First-principles data

| crystal | space group | case | theory | remark | result |
|---|---|---|---|---|---|
| gas-phase reaction AlEt3 + H2O → AlEt2(OH) + C2H6 | - | - | ωB97M(2)//PBE0-D3(BJ) | not checked against measurements; the reactants first form a complex; the barrier from the reactants' complex may be much higher | activation enthalpy at 298 K (one step, from separated reactants) -11.7 kJ/mol |
| otherwise hydrogen-terminated Si(110) surface | - | band of the antisymmetric deformation of CH3 bonded to Si (2 modes per cell) at the reacting site after the step SiH3CH3(g) → SiH2CH3* + H* (at two bonded surface atoms (bare Si and bare Si)), computational cell 1.3 nm² in area | r²SCAN+rVV10 | the product may have lower forms | harmonic wavenumber (intensity-weighted mean) 1441 cm-1; harmonic wavenumber with D in place of H 1041 cm-1 |
| glassy Ga2O3 | - | O atom (bonded to 3 Ga; 2.77 Å from the defect) (the higher in coupling of 2 such) at an O vacancy holding one H (charge +1; as H on metal; the missing O was bonded to 4 Ga; nearest metals Ga at 1.8 Å, Ga at 2.1 Å, Ga at 2.2 Å, Ga at 2.3 Å and Ga at 3.4 Å) | HSE06 on r²SCAN geometries | such values missed their lab check; a learned potential made the glass | quadrupole coupling C_Q of ¹⁷O 5.63 MHz |
| Hf5Ir3 | P63/mcm | r2SCAN structure | r²SCAN with spin–orbit coupling | - | mean Fermi velocity 2.10 ×10⁵ m/s |
| bare α-quartz SiO2(0001), closed by siloxane bridges | - | etch step (*O)4Si + HF(g) + HF(g) → (*O)3SiF + *OH + HF(g) (HF breaking the Si-O back bond, with a second HF as the proton's relay), 1.44 nm² cell | r²SCAN+rVV10 | - | length of the new Si-F bond in the product 1.57 Å; length of the new O-H bond in the product 0.97 Å |
| gaseous Hf(NMe2)3(hmds) | - | hmds: bis(trimethylsilyl)amido | PBE0-D3(BJ) | - | dipole moment 1.16 D; HOMO energy -5.82 eV; theoretical HOMO-LUMO gap 5.49 eV; zero-point energy 1241.5 kJ/mol; standard entropy at 298 K 833 J/(mol K); harmonic wavenumber of the strongest infrared band 884 cm-1 |
| ZnInGaO4 | R3m | N on O's site, ordered model, (3 Ga + 1 Zn)-coordinated O site, neutral, 1 unpaired electron, 1e20 defects/cm³, averaged over directions | r²SCAN + T-matrix and Boltzmann transport | this method missed its lab check; leaves out scattering by the defect's spin or reorientation; the real, disordered material conducts heat much less well | lattice thermal conductivity at 200 K 42.2 W/(m K); lattice thermal conductivity at 400 K 17.0 W/(m K); lattice thermal conductivity at 600 K 10.7 W/(m K) |
| BHF(a) → BF(a) + H(a) on the W(110) facet | - | - | rev-vdW-DF2 | not checked against measurements | reaction energy (each species adsorbed separately) -0.28 eV |
| hydroxylated monoclinic HfO2(-111), with 2.3 terminal OH and 2.3 bridging OH per nm² | - | band of the bend of OH bonded to two Hf (the lower in wavenumber of 2 such; one mode per cell) at the reacting site before the step O-H* + SiMe3Cl → O-SiMe3* + HCl, 1.3 nm² cell | r²SCAN+rVV10 | such values missed their lab check in r2SCAN+rVV10 | harmonic wavenumber 943 cm-1; harmonic wavenumber with D in place of H 686 cm-1 |
| AlN(0001) with H2O on one quarter of the topmost Al atoms and OH on all the others | - | band of the O-H stretch of hydrogen-bonded OH2 bonded to Al (the 6th highest in wavenumber of 6 such; one mode per cell), computational cell 1.0 nm² in area | rev-vdW-DF2 | the slab has an unscreened polarization field | mean length of the stretching bonds 1.044 Å |
| Rh adatom on a free-standing 1H-WS2 monolayer with a nearest-neighbour S divacancy in the top layer | - | - | r²SCAN+rVV10 | this method missed its lab check | binding energy (at its deepest site, against the free atom, positive if bound) 4.95 eV; energy relative to the free atom (at the transition state for passing through) -1.06 eV; energy relative to bulk Rh (at its deepest site) 0.83 eV; energy relative to bulk Rh (at the transition state for passing through) 4.73 eV; energy relative to an adatom on the pristine sheet (at its deepest site) -2.28 eV; energy relative to an adatom on the pristine sheet (at the transition state for passing through) 1.62 eV |
| the gas-phase reaction SiMe3(OtBu) → SiMe3 + OtBu | - | - | CCSD(T)//PBE0-D3(BJ) | not checked against measurements | bond dissociation enthalpy at 298 K 497.5 kJ/mol |